{"compound": "MoSi2 (molybdenum disilicide)", "space_group": "No. 139", "system": "free-standing 0.59 nm thick (101) film, 6 atomic layers, both faces Si-terminated and cut 0.99 Å above the next Mo layer, 300 K, current along [010]", "method": "PBEsol on rescaled r2SCAN geometries", "remark": "not checked against measurements", "ballistic conductance per width (Fermi level shifted by -0.2 eV) [G₀/nm]": 5.94, "ballistic conductance per width (Fermi level shifted by -0.1 eV) [G₀/nm]": 5.48, "ballistic conductance per width (Fermi level shifted by +0.1 eV) [G₀/nm]": 4.82, "ballistic conductance per width (Fermi level shifted by +0.2 eV) [G₀/nm]": 4.50}